Calculated properties

Ga2Ag2TeS3 (C2, no. 5) was studied in r²SCAN's bands fitted to HSE06's (with spin-orbit coupling), where its band gap used in the calculation (HSE06 with spin-orbit coupling) equals 1.87 eV.
Within r²SCAN's bands fitted to HSE06's (with spin-orbit coupling), columbite-type Nb2MgO6 is found to have a band gap used in the calculation (HSE06 with spin-orbit coupling) of 5.20 eV.